When a substitutional Ca impurity at the Y site in YRhPtSi2 (space group Cmme) (1 in 6) is calculated with r2SCAN, the lattice constant a is 5.813 Å, the lattice constant b is 5.813 Å, the lattice constant c is 9.921 Å, the mean distance from the doped site to its 16 nearest neighbours is 3.190 Å and the change in volume per atom is 0.194 %.
We ran r2SCAN on a substitutional Ga impurity at the Zn site in K4ZnSb2 (space group R-3m) (1 in 4) and found that its lattice constant a is 6.003 Å, its lattice constant c is 28.84 Å, its mean distance from the doped site to its 2 nearest neighbours is 2.498 Å and its change in volume per atom is 0.136 %.
We ran MACE-MPA-0 (machine-learned potential) on Mg2Hg4MnZnTe8 (space group I-42m) and found that its volume is 35.0 Å³/atom.
When PdZrSb2 (space group P4/nmm) is calculated with PET-OMAD-S (machine-learned potential), the bulk modulus is 106 GPa.
We ran LDA on a two-dimensional crystal of ordered Hf0.75Zr0.25S0.5Se1.5 (space group Pm) (1 layer) (remark: doubtful) and found that its mean electron effective mass is 0.36 m_e.
We ran LDA on the (100) surface of SnHgS2 (space group P-1) (3.7 Å film) and found that its work function is 5.76 eV.
When ordered InP0.8As0.2 (space group R-3m) is calculated with PBEsol, the lowest optical phonon at the zone centre (negative if imaginary) is 55.37 cm⁻¹.
When Mg3Y3Pt2Al(10-10) surface (space group P-62m) (6.4 Å film) is calculated with r2SCAN+SOC (remark: doubtful), the density of states within about 0.2 eV of the Fermi level is 0.656 states/eV per atom.